Compound	Symmetry	System	Theory	Remark	Result
free-standing (100) slab of tetragonal (P42/nmc) ZrO$_2$ with 8 cation layers	-	indexed on a 3.6 × 3.6 × 5.2 Å cell, with 1 × (O replaced by 2 Cl) on each face per 37 Å² cell	r2SCAN+rVV10	not checked against measurements; the k-mesh can miss a band edge	bulk-referenced electron affinity (average of the two surfaces) 4.41 eV
the reaction SiI3CH3* → SiI2CH3* + I* on Si-terminated Mo3Si(110)	-	-	r2SCAN+rVV10//rev-vdW-DF2	not checked against measurements	ΔE of reaction with adsorbates at infinite separation -0.55 eV
a-In–Ga–Zn–O with cation ratio In:Ga:Zn = 1:3:2	-	Ga atom (bonded to 5 O; 3.86 Å from the defect) at an O vacancy (charge +2; the missing O was bonded to 1 In, 1 Ga and 1 Zn; nearest metals Zn at 2.4 Å, In at 2.5 Å, Ga at 2.8 Å, Zn at 3.1 Å and Zn at 3.3 Å)	r²SCAN	not checked against measurements; a learned potential made the glass; without the cell's charged background, about 0.2 eV higher per unit of positive charge; with the core hole its sign may differ	initial-state contribution to the Ga 1s binding energy shift from the average over Ga atoms in the defect-free film 0.14 eV; ΔE$_B$(Ga 1s, initial state) with respect to the same site in the defect-free cell 0.17 eV
ThSi2-type BaGe$_2$	I4$_1$/amd	r2SCAN structure	r2SCAN+SOC	-	⟨v$_F$⟩ 4.89 ×10⁵ m/s